According to r2SCAN+rVV10, cubic InN has a calculated density of 6.91 g/cm^3, an E_compound − E_competing phases of 13 meV per atom and a cohesion energy of 3.86 eV per atom. Experimentally, it has a density of 6.97 g/cm³ (cubic, X-ray). Experimentally, InN (P63mc) has a cohesive energy of 3.86 eV per atom (heats of formation).
According to r2SCAN+rVV10, Hf2GeTe2 [P-3c1, no. 165] has a net magnetization of 0.00 Bohr magnetons per atom.
According to r²SCAN, FeCo4Ge [Cmme] has a bulk modulus of 185 GPa.
According to HSE06, CsCuHfSe2S [Cmcm, no. 63] has a calculated energy band gap of 1.38 eV.